Calculated properties

## a-SiO2 with a surface OH coverage of 4.1 per nm², reaction O-H* + AlMe3 → O-AlMe2* + CH4 (AlMe3 = trimethylaluminium), A = 1.45 nm², P = 10 Pa
transition-state theory on rev-vdW-DF2//r2SCAN+rVV10 results
remark: not checked against measurements; one patch of a glass that a learned potential made; the slab has a lower form
Arrhenius activation energy of the gaseous product's desorption step, 250 °C: 0.09 eV
decadic logarithm of the rate constant for release of the gaseous product from the surface in s⁻¹ at 250 °C: 12.0